DFT results

Ir(O)H₂ + O⁺ + 2e⁻ channel in the electron ionization of gas-phase IrO₂H₂ by ωB97M-V//ωB97X-D3(BJ) (remark: not checked against measurements) => thermodynamic threshold (T = 0 K) 18.34 eV